{"formula": "trigonal ordered Mg0.25Cd0.75Se0.75Te0.25", "sg": "P3m1, no. 156", "xc": "GGA-PBEsol", "remark": "without LO-TO splitting", "top zone-centre optical mode [cm⁻¹]": 279}